When the SrCu2In5(001) surface [#12] (t_film = 8.1 Å) is calculated with r2SCAN, the average nearest-neighbor distance ⟨dNN⟩ is 2.703 angstrom, the slab thickness d between the centres of the outermost atoms is 6.734 angstrom and the min. internuclear distance is 2.600 angstrom.
We ran PBEsol on Nb2Ru3 [I4/mmm] and found that its cell volume per atom is 15 Å³/atom.
When Zr substituting for Hg in beta-HgS [F-43m] (12.5% Zr) is calculated with CAM-B3LYP (remark: doubtful: a missing or small moment may come from starting with too little spin, or none), the total spin magnetic moment of the cell is 0.000 Bohr magnetons and the largest atomic spin magnetic moment is 0.000 Bohr magnetons.
We ran SevenNet-l3i5 (machine-learned potential) on ordered Mn2Ga0.5Al0.5 [#65] (remark: doubtful: it relaxed to a cell whose proportions differ from the given one's by over 8%) and found that its formation energy from the elements is -0.2 eV/atom.
We ran HSE06+D3(BJ) on Lu substituting for Ca in Ca2Bi2Se5 [P-3m1] (1 in 8) and found that its substitution energy E_sub is 0.7 eV.
We ran r2SCAN on Sc4SnSe2S [#74] and found that its average bond length from S to its 6 closest atoms is 2.763 angstrom.
When a neutral Pt vacancy (4-fold site) in Y2Pt3PdGe4 [P-4m2] (30-atom cell) is calculated with HSE06, the density of states within about 0.4 eV of the Fermi energy is 0.401 states/eV per atom.
When a neutral missing I atom (VI) (site 1 of 2) in Sr2TlInI6 [#146] (30-site supercell) is calculated with r2SCAN, the total spin magnetic moment of the cell is 1 Bohr magnetons and the largest atomic spin magnetic moment is 0.122 Bohr magnetons.
When the (010) surface of W2Si [Fddd] (6.3 Å film) is calculated with r²SCAN+SOC, the work function Φ is 4.3 eV.
When the ferrous pyrophosphate(010) surface [#12] (t_film = 4.0 Å) is calculated with r2SCAN, the largest atomic spin magnetic moment is 3.458 Bohr magnetons.
We ran rVV10 on W2Mo3S9Se [#8] (remark: doubtful) and found that its effective mass of electrons is 0.71 m_0.
We ran PBEsol on Tl5BiTe4 [#12] and found that its Debye temperature ΘD from the average sound velocity is 101.1 K.
When a neutral missing Y atom (VY) (11-fold site) in Y6ZnTe2 [#189] (27-site supercell) is calculated with r2SCAN, the density of states within about 0.4 eV of the Fermi energy is 1.023 states/eV per atom.
We ran HSE06 on the neutral Ca self-interstitial (Ca_i) in Ca3Mg8La [#160] (48-atom simulation cell, with respect to the elemental phases) (remark: doubtful: it includes the strain energy of another functional's geometry) and found that its defect formation enthalpy ΔHf is 2.6 eV.
We ran r2SCAN on LaZn3Si [I4mm] and found that its density of states within about 0.2 eV of the Fermi energy is 0.258 states/eV per atom.
When Mg2Ag4SnGeSe8 [#5] is calculated with PBE0, the optical transition energy (median) is 6.409 eV.
When a neutral missing B atom (VB) (site 2 of 2) in Al3B2P5 [#160] (30-site supercell) is calculated with r2SCAN, the average outward breathing displacement of the defect's nearest neighbours is 0.168 angstrom and the maximum host-atom displacement is 0.434 angstrom.
When Ag2SnSiTe4 [#42] is calculated with PBEsol, the density of states within about 0.4 eV of the Fermi energy is 0.120 states/eV per atom.
We ran PBEsol on a Fe-on-Sc substitution (FeSc) in discandium carbide [#164] (1 in every 18 substituted) and found that its substitution energy E_sub is 1.4 eV.
We ran TM on a Te-on-P substitution (TeP) in AgIn3P2Se2 [#115] (1 in every 8 substituted) and found that its calculated electronic gap between occupied and empty levels is 0.000 eV.
When a N-on-O substitution (NO) in infinite-layer CaCuO2 (1 in every 16 substituted) is calculated with r²SCAN+D3(BJ), the density of states within about 0.4 eV of the Fermi energy is 0.302 states/eV per atom.
When Al6NAsSb4 [C2] is calculated with LDA, the Voigt–Reuss–Hill shear modulus is 35.25 GPa, the Hill Young's modulus EH is 90.60 GPa and the Poisson's ratio νH in the Hill approximation is 0.285.
We ran LDA on SnPtTeS3 [P1] (remark: doubtful: it includes the strain energy of another functional's geometry) and found that its mixing energy relative to SnPtTe4 and SnPtS4 in the C2/m structure is 12.88 meV atom⁻¹.
We ran PBEsol on the (11-20) surface of RaGaAs [P3m1] (6.5 Å film) and found that its EA is 2.7 eV.